DFT results

Formula  Space group  Case  Method  Density of states within about 0.2 eV of the Fermi level [states/eV per atom]  Energy relative to the unstrained cell [meV/atom]  Mean in-plane stress, positive in tension [GPa]
C2 Se1 Sn1 Zr4  P-6m2, #187  -1.5% biaxial strain in the (0001) plane  DFT (PBEsol)  0.315  6.311  -4.226